formula & space group & case & theory & CBM effective mass [m_0] \\
\hline
La2YBiO4Te2 & Amm2 & -2% [010] uniaxial strain & DFT-r2SCAN & 1.00 \\